DFT results

With transition-state theory on rev-vdW-DF2//r2SCAN+rVV10 (no better than guessing on published processes), we obtain for the initial uptake of HfCl4 after the inhibitor pyridine (100 Pa; a layer with a one-molecule gap in each cell wherever it stays) on clean molybdenum (110) versus OH-terminated amorphous SiO2 (4.1 OH/nm²) (precursor supplied at 10 Pa) (remark: this method missed its lab check on sticking probabilities; first steps on ideal surfaces, not a film's selectivity; one patch of a glass that a learned potential made; the limits are for a further step that takes 1 s or no time; the slab has a lower form; this approach missed its lab check on selectivity; uptake on Mo(110) is rough) a lower bound on the orders of magnitude by which uptake is faster on Mo(110) than on SiO2 at 150 °C of -8.7, a lower bound on the orders of magnitude by which uptake is faster on Mo(110) than on SiO2 at 250 °C of -10.0, a lower bound on the orders of magnitude by which uptake is faster on Mo(110) than on SiO2 at 350 °C of -10.4, an upper limit of log10(R_Mo(110)/R_SiO2) for uptake at 150 °C of 0.1, an upper limit of log10(R_Mo(110)/R_SiO2) for uptake at 250 °C of 0.3 and an upper limit of log10(R_Mo(110)/R_SiO2) for uptake at 350 °C of 0.6.